Simulation summary

An O atom (in C7H17HfN2O2; bonded to C and Hf; one of 2 alike) of the adsorbed product of the step O-Hf(NEtMe)3* + HCOOH → O-Hf(NEtMe)2(O2CH)* + HNEtMe (earlier: Hf(NEtMe)4 binds at O-H and loses NEtMe as HNEtMe) on OH-terminated α-cristobalite SiO$_{2}$(101) bearing 4.9 single Si–OH groups per square nanometer (at a coverage of 0.61/nm²) was studied in r²SCAN on r²SCAN+rVV10 geometries (remark: the product may have lower forms; less sure, as electrons probably drifted into a level that the hole pulls down), where its q$_{Bader}$(O) with the core hole (hole charge included) equals -0.70 e and its ΔN$_{Bader}$ of the adsorbate (core-hole state minus ground state, overestimates charge transfer) equals 0.13. Within DD-PBE0 on r²SCAN geometries, an extra W atom in fluorosilicate glass (SiOF) with 7% F (charge +3, Fermi level at mid-gap, mean over cells' lowest sites) (remark: not checked against measurements; the glass is a bond-switching model) is found to have a solution energy relative to a free W atom of 0.56 eV. Within r²SCAN+rVV10, a short-circuited LaNiO$_{3}$(001)/wurtzite GaN(0001)/LaNiO$_{3}$(001) capacitor with LaO-terminated electrodes (8 cation planes thick, cubic perovskite LaNiO3 strained to fit the film, single domain, at the interface that the polarization points toward) (remark: not checked against measurements; an electrode reconstructed; an interface reacted) is found to have an areal density of Ga(film)–O(electrode) contacts of 6.8 per nm², a minimum distance between Ga in the film and O in the electrode of 1.85 Å, a mean contact distance between the film's gallium and the electrode's oxygen atoms of 1.86 Å, an areal density of Ga(film)–La(electrode) contacts of 20.5 per nm², a minimum distance between Ga in the film and La in the electrode of 3.13 Å and a mean contact distance between the film's gallium and the electrode's lanthanum atoms of 3.64 Å. Within HSE06 on r²SCAN geometries, an O atom (bonded to 1 In, 1 Ga and 1 Zn; to 1 In, 1 Ga and 2 Zn without the defect; 2.54 Å from the defect) at an O vacancy (charge 0; the missing O was bonded to 2 In, 1 Ga and 1 Zn; nearest metals Ga at 1.6 Å, In at 1.9 Å, Zn at 2.3 Å, In at 2.7 Å and Ga at 3.0 Å) in amorphous In-Ga-Zn-O (In:Ga:Zn = 1:1:2) (remark: such values missed their lab check; a learned potential made the glass; includes a lasting rearrangement of the glass) is found to have a ¹⁷O C_Q of 5.44 MHz. Within RPBE, isolated Au(ads) at step B (triangular microfacet) of Re(0001) is found to have an energy at the lower step edge relative to the terrace of -0.251 eV. interface diffusion of Ag along the Cu(111)‖3C-SiC(111) coincidence interface (Si-terminated 3C-SiC) (periodic interface cell with 13:9 surface cells, 13.9° between the lattices, SiC strain -1.4% × -1.4%) was studied in r2SCAN (remark: this method missed its lab check; an idealized interface), where its solute segregation energy from the preferred site in bulk copper (negative for binding) equals -0.08 eV. B on N's site in h-BN (P63/mmc) (at the measured lattice, charge -1, spin 1/2, about C3v symmetry, nucleus: N with 3 B at 1.44 to 1.45 Å, 3.27 Å from the atom with the most spin, mean of 3 alike) was studied in DD-PBE0 on HSE06 geometries, where its ¹⁴N isotropic hyperfine coupling constant equals 3.99 MHz, its nitrogen-14 anisotropic hyperfine parameter (A∥ − a)/2 equals 0.91 MHz, its e²Qq/h (¹⁴N) equals -0.18 MHz and its Voronoi spin population of the atom equals 0.019 electrons. The ligand transfer F* + Ga(CH3)3 → CH3* + GaF(CH3)2, which hands CH3 to a top Sn atom (originally bonded to 6 F) on SnF$_{4}$(001) (lateral cell area of 1.65 nm²) was studied in transition-state theory on r²SCAN+rVV10 (remark: this method missed its lab check on barriers; its electronic state is in doubt), where its log10 of the rate coefficient in s⁻¹ for crossing the activation barrier from the adsorbed state, 150 °C equals 6.2, its log10 of the rate coefficient in s⁻¹ for crossing the activation barrier from the adsorbed state, 250 °C equals 7.2 and its log10 of the rate coefficient in s⁻¹ for crossing the activation barrier from the adsorbed state, 350 °C equals 7.9. The bound O–vacancy pair, with the vacancy on the Zr site, in ZrC (Fm$\bar{3}$m) (5 Zr neighboring O, with off-lattice displacement of host C) was studied in r2SCAN, where its shortest oxygen-zirconium distance equals 2.21 Å, its off-centre distance of oxygen from the closest ideal carbon site (vacated) equals 0.21 Å and its d(O–nearest vacant Zr site) equals 2.6 Å. Within HSE06, interstitial H near the interface of pseudomorphic Si on Si0.75Ge0.25(001) (6.8 Å into the Si from interface 1, bonded to 2 Si at charge +1, bonded to 1 Si at charge -1) (remark: one site in one model) is found to have a net magnetic moment (spin only) in charge state -1 of 0.00 Bohr magnetons, a d$_{min}$ of the H atom (bond to Si, q = -1) of 1.702 Å and an atomic charge of H in the intrinsic atomic orbital basis, charge state -1 of -0.24 e. Within r2SCAN, an O atom (bonded to 1 In, 1 Ga and 1 Zn; 3.51 Å from the defect) at an O vacancy holding one H (charge -1; as H on metal; the missing O was bonded to 1 In and 2 Ga; nearest metals In at 1.8 Å, Ga at 1.8 Å, Ga at 2.4 Å, Ga at 3.2 Å and Ga at 3.3 Å) in amorphous In-Ga-Zn-O (In:Ga:Zn = 1:4:1) (remark: not checked against measurements; a learned potential made the glass; metals trap two of the electrons, and in HSE06 such forms are almost never as stable as charge +1; without the cell's charged background, about 0.2 eV higher per unit of positive charge; with the core hole its sign may differ) is found to have an initial-state ΔBE(O 1s) vs. the O mean in the defect-free film of -0.30 eV and a ΔE$_{B}$(O 1s, initial state) with respect to the same site in the defect-free cell of 0.13 eV. Within r2SCAN, an O atom (bonded to 1 In, 1 Ga and 2 Zn; 3.21 Å from the defect) at an O vacancy holding one H (charge +1; as H on metal; the missing O was bonded to 2 In and 1 Ga; nearest metals In at 2.0 Å, Ga at 2.0 Å, In at 2.1 Å, Ga at 3.2 Å and Zn at 3.6 Å) in amorphous In-Ga-Zn-O (In:Ga:Zn = 2:1:2) (remark: not checked against measurements; a learned potential made the glass; includes a lasting rearrangement of the glass; without the cell's charged background, about 0.2 eV higher per unit of positive charge; with the core hole its sign may differ) is found to have an initial-state ΔBE(O 1s) vs. the O mean in the defect-free film of 0.26 eV and a ΔE$_{B}$(O 1s, initial state) with respect to the same site in the defect-free cell of -0.23 eV. Fluorine atoms randomly occupying silicon lattice sites in NiSi$_{2}$ (Fm$\bar{3}$m) (concentration 9% on the silicon sublattice, 5.8 per 100 sites overall) was studied in LDA on PBEsol geometries (remark: many defects may have changed form on relaxing; not fully relaxed), where its electronic density of states at the Fermi energy, N(E$_{F}$) equals 0.26 states/(eV atom). La migration by the vacancy mechanism in TiSi2 (Cmcm) (on Si's site, paired with a vacancy of Si, axes a < c < b) was studied in optB86b-vdW on r²SCAN geometries (remark: the same calculation in r2SCAN missed its lab check), where its activation energy for diffusion with a frozen-in vacancy concentration equals -0.09 eV. Within ωB97M-V//ωB97X-D3(BJ), the gas-phase dissociation MnEt(CO)5⁺ → Mn(CO)5⁺ + C2H5 (remark: not checked against measurements; the double hybrid and the other functionals disagree) is found to have an energy change on dissociation at 0 K of 1.09 eV. Within PBEsol, the band of the skeletal bend at C bonded to two C, Mo and N (mixed with the symmetric Mo-N stretch of NH bonded to C and two Mo; the 3rd highest in wavenumber of 3 such; one mode per cell) at the reacting site after the step aniline → NHPh* + H* (aniline dissociates at a bond to H) on Mo(110) (clean) (lateral cell size 1.1 nm²) (remark: such values missed their lab check in r2SCAN+rVV10; the product may have lower forms) is found to have a harmonic vibrational frequency of 469 1/cm.